Calculated properties

At the DFT-PBEsol level, randomly located titanium vacancy defects (V_Ti) in TiSi2 [Cmcm] (18% of Ti sites, equivalent to 6.1 per 100 total lattice sites) shows a closest Ti···Ti contact of 3.12 Å, a minimum Ti–Si nearest-neighbor distance of 2.49 Å and a closest Si···Si contact of 2.33 Å. According to DFT-PBEsol, randomly located titanium vacancy defects (V_Ti) in TiN [Fm-3m] (12% of Ti sites, equivalent to 5.8 per 100 total lattice sites) has a closest Ti···Ti contact of 2.78 Å, a minimum Ti–N nearest-neighbor distance of 1.78 Å and a closest N···N contact of 2.72 Å.